Formula & Symmetry & System & Theory & Remark & Result \\
\hline
amorphous SiO2 with 4.1 Si-CH3 per nm² & - & Cl atom (in Cl3Zr; bonded to Zr; one of 3 alike) of reacted ZrCl4 (split into Cl3Zr (on O) and Cl (on Si)), coverage 0.69 per nm² & r2SCAN ΔSCF on r2SCAN+rVV10 geometries & its lab check passed, but had no case like this; one small patch, and a learned potential made the glass; other products may be lower & Cl 2p3/2 XPS binding energy referred to the vacuum level of the surface before adsorption and calibrated to a single measured peak 204.53 eV \\
beta-Si3N4 & P63/m & P on Si's site next to a vacancy of N, charge -1, spin 1/2, on the N site with 3 Si at a mean 1.74 Å, about C1 symmetry, nucleus: Si with 4 N at 1.71 to 1.74 Å, 3.03 Å from the atom with the most spin & HSE06 & this charge is never the stable one; the isotropic part lacks core polarization & eigenvalue of A(²⁹Si) closest to zero -27.5 MHz; median-magnitude eigenvalue of A(²⁹Si) -27.6 MHz; silicon-29 hyperfine interaction along the principal axis of strongest coupling -33.2 MHz \\